First-principles data

| Formula | Space group | Case | Method | Result | measured |
|---|---|---|---|---|---|
| ordered CuIn0.5Ga0.5O2 | C2/m | -2% uniaxial strain along [001] | PBEsol | electron effective mass 0.45 m₀ | - |
| InGaZnO4 | R3m | +2% biaxial strain in the (0001) plane | PBEsol | lattice parameter a 3.384 Å; cell length c 25.29 Å; ρ_calc 6.234 g/cm^3; mean NN distance 1.990 Å; shortest O–neighbor distance in the first coordination shell 1.932 Å; distance from O to its farthest first-shell neighbor 2.216 Å | InGaZnO4 (R-3m): density = 6.1 g/cm³ (single crystal, epitaxial film, X-ray reflectivity) |
| CdCl2 | - | free-standing 2D crystal, -0.8% biaxial strain in its plane | LDA | elastic strain energy 1.241 meV atom⁻¹; average in-plane stress (tensile positive) -0.360 N/m | - |
| KSbO3 | Pm-3m | at 2 GPa | MACE-MPA-0 (machine-learned potential) | bulk modulus 147 GPa | - |